Formula & System & Method & Remark & Result \\
\hline
a free-standing (100) film of 6 cation layers cut from rutile (P42/mnm) TiO2 & 2×2 cell, with 1 × (O replaced by 2 F) on each face per 54 Å² cell & one-shot HSE06 on r²SCAN+rVV10 orbitals and geometries & not checked against measurements; one-shot gaps come out too wide in this compound; the k-mesh can miss a band edge & electron affinity (face with the higher vacuum level) 4.63 eV; electron affinity (face with the lower vacuum level) 4.60 eV; calculated band gap (counting any surface states) 4.21 eV \\
unsupported 6-cation-layer (101) slab cleaved from ferroelectric o-ZrO2 (Pca21) & c-axis polarization, 1×2 surface periodicity, positive face gaining and negative face losing 1 O²⁻ per 74 Å² & r²SCAN+rVV10 & not checked against measurements; the k-mesh can miss a band edge & electron affinity (from the bulk band edge, polarization's positive face) 2.47 eV; electron affinity (from the bulk band edge, polarization's negative face) 2.19 eV \\
substrate-free HfO2 film 8 cation layers thick, cut parallel to the (-101) plane of the monoclinic P21/c crystal & each surface carrying 3 added H2O per 35 Å² & r²SCAN+rVV10 & not checked against measurements; sensitive to the arrangement of H; the k-mesh can miss a band edge & electron affinity (from the bulk band edge, face with the higher vacuum level) 1.83 eV; electron affinity (from the bulk band edge, face with the lower vacuum level) 1.76 eV \\
a free-standing (110) film of 3 cation layers cut from rutile (P42/mnm) GeO2 & bare & one-shot HSE06 on r²SCAN+rVV10 orbitals and geometries & not checked against measurements; the k-mesh can miss a band edge & electron affinity (from the bulk band edge, mean of both faces) 5.71 eV \\
unsupported 5-cation-layer (101) slab cleaved from ferroelectric o-Hf0.5Zr0.5O2 (Pca21) & clean slab, c as the polar axis, Hf layers alternating with Zr layers & r²SCAN+rVV10 & not checked against measurements; it may have no barrier to the lower form; only metastable; the k-mesh can miss a band edge & electron affinity (from the bulk band edge, polarization's positive face) 1.74 eV; electron affinity (from the bulk band edge, polarization's negative face) 2.77 eV \\